{"compound": "RuNiLaNaO6", "space_group": "#146", "method": "r2SCAN+U", "formation energy [eV/atom]": -1.95}
{"compound": "Cu4Y5Si4Br2", "space_group": "#164", "method": "DFT-PBE", "formation energy [eV/atom]": -0.93}
{"compound": "TlAsO2", "space_group": "Cc", "method": "r2SCAN+rVV10", "magnetic moment [μB/atom]": 0.00}
{"compound": "lutetium monotelluride (LuTe)", "space_group": "#187", "method": "DFT-r2SCAN", "computed band gap [eV]": 0.00}
{"compound": "SnIn2MnP4", "space_group": "#82", "method": "DFT-r2SCAN", "volume [Å³/atom]": 24.7}
{"compound": "Ir3Cr", "space_group": "#194", "system": "spin polarisation off", "method": "DFT-r2SCAN", "volume [Å³/atom]": 13.5}
{"compound": "PtGeI6", "space_group": "#146", "method": "rev-vdW-DF2", "magnetic moment [μB/atom]": 0.00}
{"compound": "Co3Se2", "space_group": "#134", "method": "DFT-r2SCAN", "formation energy [eV/atom]": 0.11}